Relaxed structures from a DFT study of the aqueous cleavage of the Si-O bond of Si(C(CH3)3)(OH)2-OSiH3 (a cluster model of a low-k film or a silane's monolayer) by HF2⁻; 3 further explicit waters

They can include metastable forms and fragments. Learned potentials proposed many of the starting structures.

The reactants' complex (4 C, 2 F, 21 H, 6 O and 2 Si atoms, charge -1, singlet), relaxed in B3LYP-D4 in a continuum of water:
35
pbc="F F F"
C 2.817 0.795 -1.436
C 2.198 -0.201 -0.434
C 2.98 -0.152 0.895
C 2.275 -1.627 -1.017
Si 0.402 0.244 -0.12
O 0.325 1.765 0.476
O -0.336 -0.825 0.899
O -0.459 0.157 -1.514
Si -1.113 -0.705 -2.743
F -0.227 -0.424 3.443
F -1.83 1.163 3.824
O -3.727 1.097 -0.194
O -2.039 2.498 1.476
O -2.968 -1.423 0.532
H 2.287 0.785 -2.402
H 3.871 0.529 -1.631
H 2.8 1.827 -1.05
H 2.57 -0.855 1.638
H 2.969 0.856 1.34
H 4.036 -0.429 0.723
H 1.841 -2.375 -0.334
H 1.754 -1.707 -1.985
H 3.329 -1.906 -1.191
H -0.553 2.078 0.837
H -0.243 -0.694 1.885
H -1.389 -2.099 -2.316
H -2.38 -0.058 -3.16
H -0.176 -0.727 -3.893
H -1.055 0.395 3.653
H -3.525 0.153 0.028
H -4.668 1.208 0.007
H -2.692 2.015 0.913
H -2.04 2.029 2.341
H -3.038 -2.118 -0.14
H -1.997 -1.27 0.648

The products' complex (4 C, 2 F, 21 H, 6 O and 2 Si atoms, charge -1, singlet), relaxed in B3LYP-D4 in a continuum of water:
35
pbc="F F F"
C 2.135 -0.388 -0.195
C 1.615 -1.717 -0.782
C 1.982 -2.879 0.165
C 2.264 -1.951 -2.163
Si -0.245 -1.616 -0.974
O -0.967 -1.704 0.486
O -0.78 -0.348 -1.852
O -0.949 1.975 -0.55
Si 0.246 3.107 -0.395
F -0.733 -2.894 -1.857
F -2.458 1.626 1.441
O -2.628 4.094 2.375
O -3.41 -0.724 0.827
O -0.486 0.195 2.626
H 1.674 -0.154 0.778
H 1.945 0.457 -0.876
H 3.227 -0.45 -0.042
H 1.613 -3.848 -0.21
H 1.572 -2.727 1.176
H 3.08 -2.954 0.256
H 3.363 -1.971 -2.058
H 1.953 -2.911 -2.605
H 2.013 -1.149 -2.875
H -1.577 1.837 0.233
H -2.238 4.645 1.681
H 1.077 3.018 -1.618
H -0.332 4.472 -0.283
H 1.084 2.851 0.803
H -0.835 0.537 -1.4
H -3.92 -0.659 0.006
H -2.576 3.171 2.02
H -1.917 -1.396 0.573
H -3.139 0.209 1.045
H -1.2 0.773 2.273
H -0.451 -0.528 1.97

An intermediate (4 C, 2 F, 21 H, 6 O and 2 Si atoms, charge -1, singlet), relaxed in B3LYP-D4 in a continuum of water:
35
pbc="F F F"
C 1.184 -2.173 -1.848
C 0.961 -0.647 -1.785
C 0.054 -0.216 -2.958
C 2.33 0.033 -1.971
Si 0.107 -0.194 -0.128
O -1.068 1.051 -0.107
O 0.355 -1.197 1.226
O 1.277 0.905 0.525
Si 1.597 2.493 0.518
F -3.744 0.432 2.76
F -1.293 -1.306 -0.535
O 0.248 0.192 3.563
O -1.728 1.672 2.456
O -3.39 -1.811 1.122
H 1.855 -2.518 -1.043
H 1.656 -2.449 -2.808
H 0.241 -2.732 -1.763
H 0.523 -0.488 -3.921
H -0.105 0.875 -2.967
H -0.932 -0.701 -2.916
H 2.781 -0.291 -2.927
H 3.035 -0.227 -1.167
H 2.248 1.13 -2.007
H -1.921 0.761 -0.463
H -0.222 -1.975 1.225
H 1.214 3.16 -0.757
H 3.059 2.696 0.71
H 0.899 3.209 1.621
H -2.859 0.986 2.637
H -0.069 -0.398 4.264
H 0.34 -0.383 2.76
H -1.016 1.191 2.959
H -1.482 1.541 1.502
H -3.505 -1.02 1.684
H -2.632 -1.599 0.535
